Simulation summary

1. orthorhombic Sc₂GaTe(010) (space group Cmcm): the study of adsorption in HSE06+D4 (starting from r2SCAN's structures) E_ads(O) from HSE06+D4 0.24 eV
2. zinc-blende boron phosphide, atoms: as cut: G0W0 from r2SCAN computed electronic energy gap E_g in the G0W0 approximation 2.14 eV [observed: band gap = 2.0 eV (zinc blende)]
3. hexagonal K₅LiCa₃Ge₆As₁₂ (space group P6̄2m): r²SCAN formation enthalpy -0.43 eV atom⁻¹
4. triclinic La₈PdTa₇O₃₁F (space group P1): r2SCANh formation enthalpy -3.36 eV atom⁻¹
5. LiPd4 (space group I4/m): r²SCAN max. atomic moment 0.26 μ_B, magnetization 0.16 T, absolute spin polarisation at the Fermi level 43 %, energy change from FM to the most stable non-FM ordering 5 meV per magnetic atom
6. trigonal Mn₂GeO₆ (space group P3̄1m): r²SCAN computed VBM–CBM gap 1.67 eV
7. rhombohedral Ba₂ZrNbO₆ (space group R3̄m): r²SCAN modulus of elasticity in shear 38 GPa, Young's modulus of elasticity 105 GPa
8. monoclinic ZrMoO₅(100) (space group C2/c): r²SCAN surface energy σ 0.49 J/m²
9. rhombohedral CoPt₃(0001) (space group R3̄m): RPBE (remark: on the second side of (0001), next to Pt) DFT-RPBE O₂ dissociation barrier starting from the gas-phase molecule 0.78 eV, O₂ dissociation TS energy (RPBE) 0.78 eV, RPBE energy of O₂ fragments coadsorbed on neighboring sites 0.28 eV
10. Sr3Pd (space group Pnma): r2SCAN+rVV10 total magnetic moment per atom 0.00 μB per atom
11. monoclinic KMnAs₄ (space group C2): r²SCAN total magnetic moment per atom 0.00 μB per atom
12. cubic RhAsSe(210) (space group P2₁3): r²SCAN surface energy σ 1.42 J/m²